Simulation summary

- pyrite-type Bi₂Pt [Pa3̄, cubic]: r²SCAN phonon energy below which half of the resistivity at 77 K lies 8.4 meV